aqueous-phase [Ti(C<sub>5</sub>H<sub>7</sub>O<sub>2</sub>)<sub>2</sub>(H<sub>2</sub>O)<sub>2</sub>]2+, octahedral, singlet, ligand bound by 4 carbonyl O; ligand, in any protonation state: acetylacetonate by B3LYP-D4/C-PCM with 12 explicit outer waters -> d<sub>mean</sub>(Ti–O_carbonyl) 1.942 angstrom, d<sub>avg</sub>(Ti–OH₂) 1.978 angstrom, n<sub>HB</sub> donated to outer-shell waters 4, number of hydrogen bonds accepted from outer-sphere water molecules 2